SiB3 (Imma, No. 74) | DFT (r2SCAN) | elastic shear modulus: 139 GPa | Young's modulus (Y): 325 GPa
SmCuAl (P-62m) | DFT (r2SCAN) | elastic shear modulus: 37 GPa | Young's modulus (Y): 97 GPa
Ag3AsS4 (Pmn21, No. 31) | DFT (r2SCAN) | elastic shear modulus: 12 GPa | Young's modulus (Y): 34 GPa
Ti2Ge (P-62m) | DFT (r2SCAN) | elastic shear modulus: 81 GPa | Young's modulus (Y): 203 GPa
ThSbSe (P4/nmm, No. 129) | r2SCAN+rVV10 | elastic shear modulus: 41 GPa | Young's modulus (Y): 107 GPa
MgInCrSe4 (Imma) | DFT (r2SCAN) | elastic shear modulus: 26 GPa | Young's modulus (Y): 69 GPa
Ta2NbRe (Fm-3m, No. 225) | DFT (r2SCAN) | elastic shear modulus: 75 GPa | Young's modulus (Y): 203 GPa
CrSnS3 (R-3) | r2SCAN+rVV10 | elastic shear modulus: 18 GPa | Young's modulus (Y): 45 GPa
CdIn2GeN4 (Pmn21, No. 31) | r2SCAN+rVV10 | elastic shear modulus: 63 GPa | Young's modulus (Y): 167 GPa
PdSc8In7F48 (P-1, No. 2) | DFT (r2SCAN) | elastic shear modulus: 23 GPa | Young's modulus (Y): 45 GPa
RbMo3Te3 (P63/m, No. 176) | DFT (r2SCAN) | elastic shear modulus: 17 GPa | Young's modulus (Y): 43 GPa
CuGeAsTe (Pmn21, No. 31) | DFT (r2SCAN) | elastic shear modulus: 30 GPa | Young's modulus (Y): 78 GPa
BaGe2 (Pnma, No. 62) | r2SCAN+rVV10 | elastic shear modulus: 21 GPa | Young's modulus (Y): 53 GPa
Zr2Rh (I4/mcm, No. 140) | DFT (r2SCAN) | elastic shear modulus: 8.7 GPa | Young's modulus (Y): 25.4 GPa
La2IrCu3 (R-3m) | DFT (r2SCAN) | elastic shear modulus: 20 GPa | Young's modulus (Y): 58 GPa
MnPt5Ge (P4/mmm, No. 123) | DFT (r2SCAN) | elastic shear modulus: 78 GPa | Young's modulus (Y): 209 GPa
Ti3B4 (Immm, No. 71) | DFT (r2SCAN) | elastic shear modulus: 226 GPa | Young's modulus (Y): 513 GPa
Rh5Ir3 (P4/mmm, No. 123) | DFT (r2SCAN) | elastic shear modulus: 190 GPa | Young's modulus (Y): 474 GPa
Sc3SbTe2 (Immm) | r2SCAN+rVV10 | elastic shear modulus: 38 GPa | Young's modulus (Y): 96 GPa
V4W3 (I4/mmm, No. 139) | DFT (r2SCAN) | elastic shear modulus: 46 GPa | Young's modulus (Y): 131 GPa
Y7Mn8SiTe8O48 (P1, No. 1) | r2SCAN+U | elastic shear modulus: 64 GPa | Young's modulus (Y): 167 GPa
Ta11Ga4 (P2/m) | DFT (r2SCAN) | elastic shear modulus: 94 GPa | Young's modulus (Y): 241 GPa
rhombohedral CrCl3 | r2SCAN+U+rVV10 | elastic shear modulus: 14 GPa | Young's modulus (Y): 36 GPa
LuAP (LuAlO3) | DFT (r2SCAN) | elastic shear modulus: 128 GPa | Young's modulus (Y): 323 GPa
Cu4SnGe (Cmcm, No. 63) | DFT (r2SCAN) | elastic shear modulus: 48 GPa | Young's modulus (Y): 128 GPa
Sc31RhAg32 (Im-3m, No. 229) | DFT (r2SCAN) | elastic shear modulus: 25 GPa | Young's modulus (Y): 69 GPa
HoRh2 (Fd-3m, No. 227) | DFT (r2SCAN) | elastic shear modulus: 68 GPa | Young's modulus (Y): 181 GPa
Hf2Zr8MnSb5 (I422, No. 97) | DFT (r2SCAN) | elastic shear modulus: 57 GPa | Young's modulus (Y): 148 GPa
AgIn2AlSb2Te2 (P-4m2, No. 115) | r2SCAN+rVV10 | elastic shear modulus: 19 GPa | Young's modulus (Y): 50 GPa
sodalite-type Ca4Al6O12S (I-43m, No. 217) | DFT (r2SCAN) | elastic shear modulus: 31 GPa | Young's modulus (Y): 85 GPa
ZrVSn (I4/mmm) | DFT (r2SCAN) | elastic shear modulus: 58 GPa | Young's modulus (Y): 147 GPa
L21 MgNi2Sb | DFT (LDA) | elastic shear modulus: 49 GPa | Young's modulus (Y): 132 GPa